DFT results

Within r²SCAN + T-matrix and Boltzmann transport, Ti_{Si} in 4H-silicon carbide in P63mc (1×10²⁰ cm⁻³ neutral defects on silicon k sites in 4H) (remark: this method missed its lab check) is found to have a lattice thermal conductivity at 300 K (perpendicular to c) of 251 W/(m K) and a lattice thermal conductivity at 300 K (along c) of 213 W/(m K).